MoCrB8 (C2/m) (under uniaxial strain of +1.6% in the [010] direction) was studied in AM05, where its mean density of states in a window of roughly ±0.2 eV centred on EF equals 0.111 states/eV per atom. Ni3PtSi4 (Pm) (under +6.75% shear between [100] and [010]) was studied in DFT-LDA, where its mean density of states in a window of roughly ±0.2 eV centred on EF equals 0.309 states/eV per atom.